Compound & Space group & Method & Result & expt. \\
\hline
YZr5N6 & C2/m & r2SCAN & density 7.02 g/cm³; energy above competing phases 22 meV/atom; cohesive energy 7.05 eV/atom; states at Fermi level 0.31 per eV per atom & - \\
cubic BaHg & Pm-3m & optB86b-vdW & density 8.02 g/cm³; energy above competing phases -64 meV/atom; states at Fermi level 0.69 per eV per atom & - \\
Heusler Pd2TiAl & Fm-3m & r2SCAN & density 7.98 g/cm³; energy above competing phases -28 meV/atom; cohesive energy 4.89 eV/atom; states at Fermi level 0.82 per eV per atom & - \\
orthorhombic Tl2Ag2GeTe4 & Fmm2 & vdW-DF-cx & density 7.76 g/cm³; energy above competing phases 17 meV/atom & - \\
monoclinic Ta2V2C3 & C2/m & r2SCAN & density 10.51 g/cm³; energy above competing phases 2 meV/atom; cohesive energy 7.55 eV/atom; states at Fermi level 0.50 per eV per atom & - \\
trigonal CuScS2 & P3m1 & r²SCAN+rVV10 & density 4.00 g/cm³; energy above competing phases -30 meV/atom; cohesive energy 5.13 eV/atom & - \\
orthorhombic Nb2V2CoNi & Amm2 & r2SCAN & density 8.10 g/cm³; energy above competing phases 24 meV/atom; cohesive energy 5.41 eV/atom; states at Fermi level 0.93 per eV per atom & - \\
KBr & Pm-3m & r2SCAN & density 3.14 g/cm³; energy above competing phases 52 meV/atom; cohesive energy 3.03 eV/atom & KBr (NaCl structure, Fm-3m): cohesive energy = 2.94 eV per atom; KBr (cubic, Fm-3m): density = 2.75 g/cm³ (specific gravity) \\
orthorhombic Y2SeS2 & Immm & r²SCAN+rVV10 & density 3.91 g/cm³; energy above competing phases 13 meV/atom; cohesive energy 5.84 eV/atom & - \\
orthorhombic CaZrO3 & Pnma & r2SCAN & density 4.62 g/cm³; energy above competing phases -20 meV/atom; cohesive energy 6.85 eV/atom & density = 4.621 g/cm³ (perovskite type, X-ray cell volume) \\
tetragonal MnNi9Ga2 & P4/mmm & r2SCAN & density 9.00 g/cm³; energy above competing phases 6 meV/atom; cohesive energy 4.48 eV/atom; states at Fermi level 0.57 per eV per atom & - \\
Li2SnN2 & P-3m1 & r2SCAN & density 5.34 g/cm³; energy above competing phases -65 meV/atom; cohesive energy 3.57 eV/atom & - \\
tetragonal Sc2Ru & I4/mcm & r2SCAN & density 5.34 g/cm³; energy above competing phases 64 meV/atom; cohesive energy 5.23 eV/atom; states at Fermi level 0.57 per eV per atom & - \\
orthorhombic ThNiSi3 & Cmmm & r2SCAN & density 7.17 g/cm³; energy above competing phases 36 meV/atom; cohesive energy 5.57 eV/atom; states at Fermi level 0.29 per eV per atom & - \\
wurtzite-stannite Cu2MgSiSe4 & - & r2SCAN & density 4.68 g/cm³; energy above competing phases 14 meV/atom; cohesive energy 3.68 eV/atom & density = 4.676 g/cm³ (orthorhombic, single crystal, calculated from X-ray cell) \\
Fe4Si & I4/m & r2SCAN & density 7.19 g/cm³; energy above competing phases 61 meV/atom; cohesive energy 4.79 eV/atom; states at Fermi level 0.47 per eV per atom & - \\